Simulation summary

formula  symmetry  functional  result
As₁₂Fe₄Sc  Im3̄  r2SCAN  highest zero-field quadrupole resonance frequency of the As nuclei 59.7 MHz
CeCo₂CmO₆  P2₁  r2SCAN+U  magnetic moment per Cm site 6.33 μB
AuGe₃Sr₂Zn₄  P4̄m2  r2SCAN  bulk modulus B0 68 GPa
AsPRh₄  P4/mmm  r2SCAN  small-sphere absorption in water over the 400–700 nm range 19 μm²/μm³; small-sphere absorption in water over the 700–1350 nm range 7.8 μm²/μm³
NaCl-type AsHo  -  r2SCAN  modulus of rigidity (G) 60.7 GPa; Young's modulus E 147 GPa; Poisson ratio 0.21; mass density 8.28 g/cm3; bulk modulus 84.9 GPa; universal elastic anisotropy index 0.48
Fe₂Pt₈V  C2/m  r2SCAN  N(EF) 0.76 per eV per atom
NiIrF6  R-3  r2SCAN+U  ab-plane effective electron mass 24 m0; electron effective mass me* along the c direction 12 m0
Co₂O₁₄P₄Si  C2/c  r2SCAN+U  EFG tensor eigenvalue Vzz for Co 9.26 ×10²¹ V/m²; electric field gradient asymmetry η at the cobalt nucleus 0.41; magnitude of e²qQ/h at the Co site 94.1 MHz; highest zero-field quadrupole resonance frequency of the Co nuclei 19.8 MHz; EFG tensor eigenvalue Vzz for Si -1.30 ×10²¹ V/m²; electric field gradient asymmetry η at the silicon nucleus 0.43